formula & functional & dopant-induced volume change [Å^3] & energy retained once the dopant has been removed [eV] & magnitude of the volume change remaining once the dopant is removed [Å^3] \\
\hline
B-doped a-Ti$_{0.50}$Si$_{0.50}$/Si contact (sample 22, dopant on Si site 2 in plane 3, with 4 Si neighbors) & DFT (r2SCAN) & -10.3 & 0.0010 & 0.016 \\